Calculated properties

Within r²SCAN, KAg2HfF8 in P-1 is found to have a magnitude of the spin contribution to the silver magnetic moment in the presence of SOC of 0.29 μB.
Li2Al2CrSbO8 in Cm was studied in r2SCAN+U, where its magnitude of the spin contribution to the chromium magnetic moment in the presence of SOC equals 2.37 μB.
Am(SO4)2·4H2O in Fddd was studied in r2SCAN+rVV10, where its magnitude of the spin contribution to the americium magnetic moment in the presence of SOC equals 4.52 μB and its total ms (with SOC) equals 4.80 μB per formula unit.
monoclinic Na2Rh2US6 in No. 12 was studied in r²SCAN, where its magnitude of the spin contribution to the uranium magnetic moment in the presence of SOC equals 1.58 μB.
Within r2SCAN+rVV10, monoclinic Tl2Ce2USe6 in No. 12 is found to have a magnitude of the spin contribution to the cerium magnetic moment in the presence of SOC of 1.00 μB and a magnitude of the spin contribution to the uranium magnetic moment in the presence of SOC of 1.86 μB.
trigonal K3CrW2O9 in No. 164 was studied in r2SCAN+U, where its magnitude of the spin contribution to the chromium magnetic moment in the presence of SOC equals 2.37 μB.
Within r2SCAN+U, monoclinic Sr2UPuO6 in No. 14 is found to have a magnitude of the spin contribution to the uranium magnetic moment in the presence of SOC of 0.93 μB, a magnitude of the spin contribution to the plutonium magnetic moment in the presence of SOC of 4.12 μB and a total ms (with SOC) of 5.78 μB per formula unit.
Within r²SCAN, CsPuO2 in R-3m is found to have a magnitude of the spin contribution to the plutonium magnetic moment in the presence of SOC of 4.20 μB and a total ms (with SOC) of 4.85 μB per formula unit.